{"formula": "Li4Rb4SeTe3", "sg": "I4mm", "xc": "WC", "remark": "doubtful: it includes the strain energy of another functional's geometry", "ΔH_mix relative to RbLiTe (P4/nmm) and RbLiSe (P4/nmm) [meV atom⁻¹]": 7.572}